Computed values

PbMgC2O6 (R-3), lattice fixed to that of BaMgC2O6 by HSE => lowest optical phonon at the zone centre (negative if imaginary) 70.18 cm⁻¹
Al5P4As (Imm2) by GGA-PBEsol => lowest optical phonon at the zone centre (negative if imaginary) 86.81 cm⁻¹